AuSbS2 (space group C2/m, #12), at 4 GPa
functional: SCAN
remark: doubtful
mean Fermi velocity: 8.926 10⁵ m/s